Calculated properties

| Formula | Space group | Case | Method | Remark | Work function [eV] |
|---|---|---|---|---|---|
| Pt3Cu | R-3m | (11-20) surface, 8.2 Å film | HSE | - | 5.10 |
| Fe5Co4Ni (101) surface | P4/m, tetragonal | slab thickness = 10.3 Å | GGA-PBEsol | - | 4.29 |
| YbCuSb2 (101) surface | P4/nmm, tetragonal | slab thickness = 11.7 Å | GGA-PBEsol | - | 4.57 |
| Zr2MoN3 (100) surface | C2/m, monoclinic | slab thickness = 11.4 Å | r²SCAN | - | 3.62 |
| HfPd4Al3 (11-20) surface | R-3m, rhombohedral | slab thickness = 6.6 Å | GGA-PBEsol | - | 4.49 |
| TiTaW4 (100) surface | Cmmm, orthorhombic | slab thickness = 4.5 Å | GGA-PBEsol | - | 4.67 |
| La2AuZnSi2 (11-20) surface | P-6m2, hexagonal | slab thickness = 4.3 Å | HSEsol | - | 3.32 |
| Pd5Zn (10-10) surface | P-62m, hexagonal | slab thickness = 12.3 Å | r²SCAN | - | 4.65 |
| Ga7Al3 (100) surface | C2/m, monoclinic | slab thickness = 14.8 Å | HSE | - | 4.17 |
| NbPd4 | I4/m | (100) surface, 12.5 Å film | vdW-DF3-opt2 | - | 4.78 |
| HfTa2TiSe8 | - | 2D sheet | r²SCAN | doubtful: the cell's symmetry or starting geometry may have kept it from a lower structure | 5.13 |
| Sr2Cu | - | thin (110)-oriented layer, ca. 8 Å thick, outermost copper exchanged for gold | r²SCAN | - | 2.61 |
| ScPd | - | thin (110)-oriented layer, ca. 9 Å thick, outermost scandium exchanged for zirconium | HSE | - | 2.90 |
| BaNiSn (001) surface | P213, cubic | slab thickness = 10.3 Å | optB86b-vdW | - | 3.19 |
| Sc4HfAl2 (10-11) surface | R-3m, rhombohedral | slab thickness = 8.2 Å | r²SCAN | - | 2.87 |
| FeN2 (iron dinitride) | Pnnm, orthorhombic | (010) slab, slab thickness = 6.8 Å | GGA-PBEsol | - | 4.18 |